In$_3$Ga$_3$PSb$_5$ [Pmm2, no. 25] / PET-MAD-S 1.6 (machine-learned potential) (remark: doubtful: it relaxed to a cell whose proportions differ from the given one's by over 8%) / E$_f$: 0.04 eV per atom
Na$_2$InAlS$_4$ [I$\bar{4}$, no. 82] / r2SCAN meta-GGA / E$_f$: -1.27 eV per atom
Cd$_2$Hg$_4$S$_3$Se$_3$ [Cm, no. 8], -2.4% biaxial (100) strain at constant perpendicular cell length / r2SCAN meta-GGA (remark: doubtful: the gap is so narrow that the bands may be crossed or inverted) / calculated minimum vertical band gap: 0.090 eV
Sr4Ga6O12S [I-43m], +0.75% biaxial strain in the (001) plane / DFT (PBEsol) / calculated minimum vertical band gap: 2.528 eV
CdZn$_4$Se$_3$Te$_2$ [Cm, no. 8] / B3PW91 / calculated minimum vertical band gap: 1.895 eV
LaPt$_2$Ge$_2$ [P4/nmm, no. 129] / r2SCAN meta-GGA / lattice constant a: 4.413 angstrom / lattice constant c: 9.989 angstrom / density: 11.51 g/cm³ / average nearest-neighbor distance: 2.672 angstrom
beta-lutetium pyrosilicate / TM / CBM effective mass: 0.47 m0
Hf4Fe3Pt [P4/mmm] / HSE06 hybrid DFT / cell volume per atom: 16.1 Å³ per atom
In$_3$Ga$_5$Sb$_5$As$_3$ [Pmm2, no. 25], (100) plane strained biaxially by +1.5% / vdW-DF2 / E$_{strain}$: 3.266 meV/atom / average in-plane stress (tensile positive): 1.051 GPa
IrGe$_4$ [P3$_1$21, no. 152], +1% axial strain in the [11$\bar{2}$0] direction / SevenNet-l3i5 (machine-learned potential) / E$_{strain}$: 0.330 meV/atom / longitudinal stress in uniaxial tension (+) or compression (−): 0.564 GPa
RhC6N6H3 [P-31m] / HSE06 hybrid DFT / calculated minimum vertical band gap: 7.113 eV / harmonic mean of the directional hole effective masses: 2.697 m0
ZnCdHg$_3$S$_2$Te$_3$ [Pm, no. 6], (001) plane strained biaxially by +0.5% / DFT (PBEsol) / E$_{strain}$: 0.308 meV/atom / average in-plane stress (tensile positive): 0.402 GPa
Mg$_{12}$Zn$_2$In$_3$Ga [P$\bar{6}$, no. 174], (10$\bar{1}$0) plane strained biaxially by +1% / HSE06 hybrid DFT / cell volume per atom: 21.6 Å³ per atom
Co3PtNi4 [P4/mmm] / EAM (force field) / incompressibility: 181 GPa
SnHg3S4 [P-43m] / HISS / cell volume per atom: 27.3 Å³ per atom
Sn$_4$C$_2$TeSe [P$\bar{6}$m2, no. 187] / SCAN / calculated energy gap: 0.00 eV
Cu5Zn4Pb [P4/mmm] / HSE06 hybrid DFT / calculated energy gap: 0.00 eV
GeHf$_4$C$_4$Sn [I$\bar{4}$, no. 82], keeping the GeTa$_4$C$_4$Sn lattice / HSE06 hybrid DFT / calculated minimum vertical band gap: 1.060 eV
Cu$_2$SiSe$_4$ [I$\bar{4}$2m, no. 121], +2.4% biaxial (110) strain at constant perpendicular cell length / r2SCAN meta-GGA / D(E) averaged from about 0.2 eV below to about 0.2 eV above E$_F$: 0.868 states/eV per atom / E$_{strain}$: 7.505 meV/atom / average in-plane stress (tensile positive): 2.266 GPa
Sc$_3$Pb$_7$ [Cmmm, no. 65] / DFT (PBEsol) / E$_f$: -0.25 eV per atom
copper zinc silicon selenide [Pmn2$_1$, no. 31], under 1 GPa / r2SCAN meta-GGA / median optical transition energy E$_{med}$: 5.152 eV
HfPtNi$_4$ [F$\bar{4}$3m, no. 216], shear strain of +1.12% between the [001] and [110] directions / vdW-DF2 / D(E) averaged from about 0.2 eV below to about 0.2 eV above E$_F$: 0.978 states/eV per atom
Nb$_3$Mn$_8$Zn [P3m1, no. 156] / r2SCAN meta-GGA (remark: doubtful: it includes the strain energy of another functional's geometry) / E$_f$: 0.13 eV per atom
NbCoGa [P$\bar{6}$2m, no. 189] / DFT (PBEsol) / E$_f$: -0.37 eV per atom